First-principles data

When cubic TiSi5N8 (F-43m, no. 216) is calculated with GFN1-xTB (tight binding), the incompressibility is 216 GPa. When α-GeTe (R3m) is calculated with r2SCAN, the incompressibility is 31 GPa. In experiments on it, the bulk modulus is 49.9 GPa. We ran PET-OMAD-S (machine-learned potential) on monoclinic Zr2HfCN2 (C2/c, no. 15) and found that its incompressibility is 235 GPa. When orthorhombic Ti2LaKO6 (Amm2, no. 38) is calculated with MACE-MPA-0+D3(BJ) (machine-learned potential) (remark: doubtful: the cell is unstable against strain in DFT), the incompressibility is 189 GPa. When trigonal Ga2InScO6 (P3m1, no. 156) is calculated with SevenNet-0 (machine-learned potential), the incompressibility is 165 GPa. We ran PET-OMat-S (machine-learned potential) on cubic MnMg4N4 (P-43m, no. 215) and found that its incompressibility is 114 GPa. We ran PBEsol on KBiF4 (Cmmm) and found that its incompressibility is 30 GPa. When tetragonal ZnCuO2 (P-4m2, no. 115) is calculated with PBEsol, the incompressibility is 145 GPa. We ran AM05 on ScAlN2 (P4/mmm) and found that its incompressibility is 223 GPa. When orthorhombic thallium(I) iodide is calculated with rev-vdW-DF2, the incompressibility is 16 GPa. Experiment gives TlI (Cmcm) a bulk modulus of 17.1 GPa. We ran PET-OMat-S (machine-learned potential) on NbTiSi4 (Amm2) and found that its incompressibility is 144 GPa. When Mg2SnCdSe4 (P4/mmm) is calculated with MACE-MPA-0 (machine-learned potential), the incompressibility is 57 GPa.